Crystal  Symmetry  System  Functional  Shortest distance from Y to the nearest Y [Å]  Shortest distance from Y to the nearest Al [Å]  Shortest distance from Al to the nearest Al [Å]
Al$_2$Y  Fd$\bar{3}$m, no. 227  randomly distributed Al vacancies, 5.9 per 100 lattice sites, or 9% of the Al sites  GGA-PBEsol  3.24  3.15  2.68